Simulation summary

ZnSeO4 (I-4), (100) surface
functional: DFT-r2SCAN
surface energy γ: 0.41 J/m^2

orthorhombic SnHfO4 (Cmmm, #65), (110) surface plane
functional: DFT-r2SCAN
surface energy γ: 1.45 J/m^2

monoclinic Re3W2O2N8H5 (Cm, #8), (401) surface plane
functional: r2SCAN+rVV10
remark: may be polar
surface energy γ: 1.94 J/m^2

Zn15Hf16GeO48 (R3), (10-11) surface
functional: DFT-r2SCAN
remark: may be polar
surface energy γ: 1.74 J/m^2

rhombohedral PtSrBa (R-3m, #166), (0001) surface plane, another cut
functional: r2SCAN+rVV10
surface energy γ: 0.33 J/m^2

Ta3C2Sb2 (R-3m), (0001) surface
functional: DFT-r2SCAN
surface energy γ: 0.04 J/m^2

BaLaZr2AsO5 (P4/nmm), (001) surface
functional: DFT-r2SCAN
surface energy γ: 0.70 J/m^2

orthorhombic BiSn2Pt3Hf2Lu (Cmc21, #36), (100) surface plane
functional: DFT-r2SCAN
surface energy γ: 1.34 J/m^2

cubic Zr3HfO (Pm-3m, #221), (100) surface plane
functional: r2SCAN+rVV10
surface energy γ: 1.86 J/m^2

TlBi2 (P6/mmm), (0001) surface
functional: r2SCAN+rVV10
surface energy γ: 0.48 J/m^2

Ba3SnO5 (P4/mmm), (001) surface
functional: DFT-r2SCAN
surface energy γ: 0.54 J/m^2

tetragonal Bi2NiSm5 (I4/mcm, #140), (110) surface plane
functional: DFT-r2SCAN
remark: perhaps lowered by a distortion
surface energy γ: 0.75 J/m^2

orthorhombic Al7As5S3 (Pmc21, #26), (010) surface plane
functional: r2SCAN+rVV10
surface energy γ: 0.73 J/m^2

beta-SnS, (111) surface plane
functional: r2SCAN+rVV10
surface energy γ: 0.33 J/m^2

tetragonal Sn2AlCuAs4 (I-42m, #121), (101) surface plane
functional: DFT-r2SCAN
surface energy γ: 0.81 J/m^2

tetragonal MgSO4 (I-4, #82), (112) surface plane
functional: DFT-r2SCAN
surface energy γ: 0.46 J/m^2